DFT results

[r2SCAN+rVV10] a rearranged form of bare β-Ga2O3(010), after adsorbing 0.7 HF per nm², 1.37 nm² cell (remark: a rebuilt layer, which a real surface needn't reach; from a provisional projection): mean ICOHP of the intact back bonds to Ga before the modification (surface O bonded to 1 H of the added atoms) = -5.86 eV, mean ICOHP of the intact back bonds to Ga after the modification (surface O bonded to 1 H of the added atoms) = -5.31 eV